When rhombohedral BiInS4Tl2 in No. 166 is calculated with r2SCAN, the cell volume per atom is 26 A^3/atom.
We ran optB86b-vdW on triclinic Ba16CuGa4N16Zn3 in No. 2 and found that its cell volume per atom is 22 A^3/atom.